{"formula": "Co2NiTe6", "sg": "P-31m", "xc": "DFT (LDA)", "remark": "doubtful: the k-mesh, or the interpolation on it, may be too coarse", "average DOS within approximately ±0.2 eV of the Fermi level [states/eV per atom]": 0.508}
{"formula": "Y3Ag8", "case": "(001) film, about 11 Å thick ({210} on the underlying cubic axes), with Li for the outermost Ag", "xc": "HSE12s", "average DOS within approximately ±0.2 eV of the Fermi level [states/eV per atom]": 0.425}
{"formula": "VWAsP", "sg": "Pmn21", "case": "(010) surface, 11.4 Å film", "xc": "DFT-PBEsol", "average DOS within approximately ±0.2 eV of the Fermi level [states/eV per atom]": 0.555}
{"formula": "Zr3Se", "case": "(110) film, about 8 Å thick", "xc": "BLYP", "average DOS within approximately ±0.2 eV of the Fermi level [states/eV per atom]": 1.051}
{"formula": "Ca4PdIn", "sg": "C2/c", "case": "(001) surface, 11.2 Å film", "xc": "hybrid DFT (HSE06)", "average DOS within approximately ±0.2 eV of the Fermi level [states/eV per atom]": 0.470}
{"formula": "HfSeTa", "sg": "P4/nmm", "case": "nanosheet, 3 layers thick", "xc": "HSE06+D3(BJ)", "average DOS within approximately ±0.2 eV of the Fermi level [states/eV per atom]": 0.457}
{"formula": "Au2Ba3Ge4 (110) surface", "sg": "C2/m", "case": "8.3 Å thick", "xc": "hybrid DFT (HSE06)", "average DOS within approximately ±0.2 eV of the Fermi level [states/eV per atom]": 0.401}
{"formula": "Ir2SnU2 (100) surface", "sg": "P4/mbm", "case": "3.8 Å thick", "xc": "rVV10", "average DOS within approximately ±0.2 eV of the Fermi level [states/eV per atom]": 1.911, "spin polarization around the Fermi energy [%]": 55.24, "highest spin moment of any atom [μ_B]": 1.992}